We ran PBEsol on a two-dimensional crystal of rhombohedral ordered In$_{0.5}$Ga$_{0.5}$Se (R3m) (1 layer) and found that its calculated smallest direct gap is 1.631 eV.

We ran LAK on a two-dimensional crystal of orthorhombic AgNO$_2$ (Imm2) (2 layers) and found that its calculated smallest direct gap is 2.021 eV.

When the (010) orthorhombic Sc$_2$InN$_3$ surface (Immm) (9.2 Å film) is calculated with HSE06, the calculated smallest direct gap is 2.575 eV.

We ran PBEsol on monoclinic ZnWO$_4$ (P2/c) and found that its calculated smallest direct gap is 2.629 eV.